Formula & System & Functional & Remark & Shortest adsorbate–surface W–Ni distance [Å] & Shortest adsorbate–surface F–Al distance [Å] & Maximum change in W–F bond length upon adsorption [Å] \\
\hline
WF₆ adsorbed on the clean NiAl(110) surface & coverage 1.08 × 10¹⁴ cm⁻², molecular state & r2SCAN+rVV10 & partly dissociated, with a bond stretched by over 18%; at best metastable, as a reacted form is lower in r2SCAN+rVV10 & 2.41 & 1.80 & 0.342 \\